## Ti6PtSn2 [P-62m]
r2SCAN meta-GGA results
unit cell dimension a: 7.552 Å
c-axis lattice parameter: 3.303 Å

## orthorhombic Pt₅Pd₄ [Immm], (001) facet, d_slab = 11.7 Å
DFT (PBEsol) results
electron work function: 5.60 eV

## orthorhombic IrNi₃Si₂ [Pmc2₁], Cu_{Ni} (next to 8 Ni and 5 Si), 1 out of 12
DFT (PBEsol) results
ΔE_sub: 0.67 eV

## rhombohedral Hf₂ZrCr₂N₅ [R-3m], Hf_{Zr}[0], 40-atom simulation cell
r2SCAN meta-GGA results
average outward movement of the atoms coordinating the defect site: -0.037 Å
displacement d_max of the most displaced host atom: 0.037 Å

## tetragonal ScCoIn₅ [P4/mmm]
r2SCAN meta-GGA results
unit cell dimension a: 4.484 Å
c-axis lattice parameter: 7.291 Å

## trigonal Ni₃Cu₅In₄ [P-3m1], (10-10) facet, d_slab = 7.4 Å
PET-OMat-S (machine-learned potential) results
surface formation energy: 1.08 J/m^2

## tetragonal BaIrNiAs₂ [I-4m2], (100) facet, d_slab = 10.0 Å
HSE06 hybrid DFT results
theoretical band gap Eg: 0.00 eV

## LaY4Al5 [P4/mmm]
DFT (PBEsol) results
volume per atom: 23.4 Å³/atom

## monoclinic ordered Sn₀.₂₅Ge₀.₇₅ [P2/m]
PET-OMat-S (machine-learned potential) results
formation enthalpy: 0.05 eV per atom

## rhombohedral BaSrNCl [R3m], Oᵢ[0], 28-atom simulation cell
HSE06 hybrid DFT results
theoretical widest gap in the density of states around EF: 2.465 eV
theoretical E_LUMO − E_HOMO: 2.465 eV

## MgPd2As, (001) film, about 8 Å thick (on the ordered crystal's own axes)
DFT-LDA results
electronic DOS in a window of about ±0.2 eV centered on the Fermi energy: 0.463 states/eV per atom

## orthorhombic Ba₂PbF₆ [Immm], (001) facet, d_slab = 19.2 Å
r2SCAN+rVV10 results
ionization potential (IP): 5.31 eV